CsNdNi4As4 (C2/m) / MACE-MPA-0 (machine-learned potential) / formation enthalpy -0.45 eV/atom
InAuSe₂ (P3m1) / r²SCAN / N(E) within ~0.2 eV of E_F 0.153 states/eV per atom
Co6FeNi7 (P4/mmm) / PET-OMat-S (machine-learned potential) / formation enthalpy 0.11 eV/atom
MoReSe4 (P-6m2), at 4.5 GPa / PBE+D3(BJ) / N(E) within ~0.2 eV of E_F 0.479 states/eV per atom
C, sheet, -0.5% uniaxial strain in its plane, at right angles to a shortest lattice vector / LDA / E_vac − E_F 4.48 eV
Ta3MoC4 (Pm-3m) / PET-OMat-S (machine-learned potential) / longitudinal sound speed in the polycrystalline material 6.619 km/s / polycrystalline shear wave velocity 3.741 km/s / Debye temperature Θ_D from the average sound velocity 556.5 K
Al₄FeHgSe₈ (F-43m), +2.25% (001) biaxial strain / r²SCAN / maximum spin magnetic moment on a single atom 3.435 μB
Mn6O5F7 (C2) / PBE+U / maximum spin magnetic moment on a single atom 4.170 μB
L12 AuTi₃ / PBEsol / incompressibility 148 GPa
PbTi2SnO6 (P4/mmm) / SevenNet-l3i5 (machine-learned potential) / formation enthalpy -2.23 eV/atom
FeY₃O₆ (Cmc2₁) / r²SCAN / magnetic moment per atom 0.50 μB/atom
CoP (Pnma) / LAK (remark: doubtful: it includes the strain energy of another functional's geometry) / formation enthalpy -0.27 eV/atom [experiment: formation enthalpy -125.5 kJ/mol (rhomb, 298 K)]